{"formula": "H_i near the a-HfO₂/a-InGa₃Zn₂O₈ interface", "case": "amorphous HfO₂ layer, 3.4 Å away from interface 2, bonded to 1 oxygen when the charge is +1 and to 2 hafnium when it is -1", "xc": "TASK", "remark": "one site in one model; one charge is only metastable; the same calculation in HSE06 missed its lab check", "(+1/0) charge transition level above the VBM of amorphous InGa₃Zn₂O₈ [eV]": 4.70, "(+1/-1) charge transition level above the VBM of amorphous InGa₃Zn₂O₈ [eV]": 2.87}